Calculated properties

F-terminated Si(100)-(2×1), one F per dimer atom, etch step (*Si)2(*SiF)SiF + HF(g) → (*Si)(*SiF)SiF2 + *SiH (HF breaking the Si-Si back bond), 1.18 nm² supercell
functional: rev-vdW-DF2//r2SCAN+rVV10
remark: not checked against measurements
E$_{ads}$ of the reactant prior to reaction (more negative = stronger binding): -0.34 eV
product energy with respect to the separated reactants: -0.67 eV

α-quartz SiO$_2$(0001) with 9.7 OH per nm², all in geminal Si(OH)2 pairs, etch step (*O)SiF3 + HCl(g) → *OH + SiClF3(g) (HCl breaking the last Si-O back bond; once the site has reacted with 1 HF), 1.44 nm² supercell
functional: RPBE//r2SCAN+rVV10
remark: not checked against measurements
E$_{ads}$ of the reactant prior to reaction (more negative = stronger binding): 0.05 eV
energy change of reaction, separated reactants to products after desorption: -0.62 eV
E(adsorbed products) − E(separated reactants): -0.33 eV
energy of the desorbed gaseous product relative to its adsorbed state: -0.28 eV